First-principles data

r²SCAN on HSE06 geometries gives the Mg–vacancy complex (Mg_Ga–V_N) in wurtzite gallium nitride (space group P6₃mc, hexagonal) (charge +1, spin 1/2, about Cs symmetry, nucleus: Ga with 4 N at 1.93 to 1.98 Å, 3.06 Å from the atom with the most spin, mean of 2 alike, the higher in isotropic coupling's size of 2 such) (remark: this charge is never the stable one) a nuclear quadrupole coupling constant (NQCC) of gallium-69 of 11.7 MHz and a spin-up minus spin-down electron count in the atom's Voronoi cell of 0.004 electrons. HSE06 gives the F–vacancy complex (F_O–V_Ga) in beta-gallium oxide (charge +1, spin 3/2, on the Ga site with 4 O at a mean 1.84 Å and the O site with 3 Ga at a mean 1.91 Å, about Cs symmetry, nucleus: Ga with 6 O at 1.91 to 2.12 Å, 4.51 Å from the atom with the most spin) (remark: the ground state is unsure) a nuclear quadrupole coupling constant (NQCC) of gallium-69 of 12.5 MHz, a quadrupolar asymmetry parameter ηQ of 0.35, a spin-up minus spin-down electron count in the atom's Voronoi cell of -0.007 electrons, an atomic s spin population ρs (PAW sphere) of -0.005 electrons, a l = 1 component of the spin population in the atom's PAW sphere of -0.006 electrons and a Nd↑ − Nd↓ in the atom's PAW sphere of 0.002 electrons. r²SCAN on HSE06 geometries predicts that the Al–O complex (Al_Ga–Oᵢ) in IGZO (space group P2/m, monoclinic) (Ga and Zn ordered in rows, charge +1, spin 1/2, about Cs symmetry, nucleus: Ga with 5 O at 1.89 to 2.06 Å, 4.28 Å from the atom with the most spin) has a nuclear quadrupole coupling constant (NQCC) of gallium-69 of 14.0 MHz and a spin-up minus spin-down electron count in the atom's Voronoi cell of 0.000 electrons.